DFT results

r2SCAN+U run on Li2CoO2 [P4_2/nmc] finished: heat of formation = -1.71 eV per atom
DFT (r2SCAN) run on Mg3NbFeCo [F-43m], (110)-oriented surface finished: γ_surf = 1.43 J m-2
r2SCAN+U run on RbCo5Ti5F36 [P-1] finished: largest local moment = 3.13 μB, saturation magnetisation μ_0M_s = 0.00 T, energy gain of the FM state over the most stable alternative spin configuration = -46 meV per magnetic atom
DFT (r2SCAN) run on ordered ScSn0.5Ge0.5 [C2/m] (remark: the magnetic order is undecided) finished: largest local moment = 0.14 μB, saturation magnetisation μ_0M_s = 0.03 T, absolute spin polarisation at the Fermi level = 22 %
isotropic Eliashberg theory in r2SCAN run on Cr5B3 [I4/mcm] finished: Tc obtained from the isotropic Eliashberg equations with the r²SCAN functional = 4.3 K
r2SCAN+rVV10 run on Fe2Ni2PdAs4 [Cm] finished: largest local moment = 3.00 μB, absolute spin polarisation at the Fermi level = 18 %
DFT (r2SCAN) run on Mg3Sb2 [Ia-3], (110) surface finished: γ_surf = 0.54 J m-2
r2SCAN+rVV10 run on Al3Si4Sb3 [Pm] finished: mean atomic volume = 25.5 Å³/atom
G0W0 with spin-orbit coupling run on InAlSb2 [P-4m2] finished: calculated bandgap = 1.17 eV
DFT (r2SCAN) run on CoPd2Te2 [C2] finished: mean atomic volume = 20.8 Å³/atom
DFT (r2SCAN) run on MgB50C2 [P-4] finished: heat of formation = -0.05 eV per atom
DFT (r2SCAN) run on BaB3C2N [C2/c], (001) surface finished: work function = 1.96 eV
DFT (r2SCAN) run on Li4Mg2ZnNb2S9 [C2/m] finished: heat of formation = -1.27 eV per atom
r2SCAN+rVV10 run on MgGaAt5 [P-3m1] finished: ρ = 5.65 g/cm³, energy above the convex hull of competing phases = 204 meV per atom, DOS at the Fermi level = 0.27 per eV per atom
hybrid DFT (HSE06) run on Rb2Cr2Te2S [P2/m] finished: calculated bandgap = 1.57 eV
DFT (r2SCAN) run on Nb2Mn [I4/mmm], (114)-oriented surface, no spin finished: work function = 3.83 eV